DFT results

| Compound | Symmetry | Method | Result |
|---|---|---|---|
| NiAuSn | F-43m | DFT-r2SCAN | Ni 3d PDOS per atom integrated over occupied states 9.0; normalized first moment of the occupied Ni 3d projected density of states about E_F -1.67 eV; Au 5d PDOS per atom integrated over occupied states 9.6; normalized first moment of the occupied Au 5d projected density of states about E_F -4.85 eV; Sn 5s PDOS per atom integrated over occupied states 1.6; normalized first moment of the occupied Sn 5s projected density of states about E_F -7.64 eV |
| MgZrIrPt | I-4m2 | DFT-r2SCAN | Zr 4d PDOS per atom integrated over occupied states 3.1; normalized first moment of the occupied Zr 4d projected density of states about E_F -3.35 eV; Ir 5d PDOS per atom integrated over occupied states 8.2; normalized first moment of the occupied Ir 5d projected density of states about E_F -2.95 eV; Pt 5d PDOS per atom integrated over occupied states 9.0; normalized first moment of the occupied Pt 5d projected density of states about E_F -4.11 eV |